Within r²SCAN+rVV10, the band of the bend of OH bonded to Si (mixed with the Si-O stretch of OH bonded to Si; motion of the slab's own bonds; the higher in wavenumber of 2 such; 4 modes per cell) at the reacting site before the step O-SiMe3* + AlCl3 → O-AlCl2* + SiMe3Cl (earlier: SiMe3(NMe2) binds at O-H and loses NMe2 as HNMe2) on SiO2(101) (α-cristobalite, 4.9 single silanols/nm²) (1.6 nm² cell) (remark: such values missed their lab check in r2SCAN+rVV10) is found to have a position of the band's lowest-lying mode in the harmonic approximation of 964 1/cm and a harmonic vibrational frequency of the band's highest mode of 985 1/cm.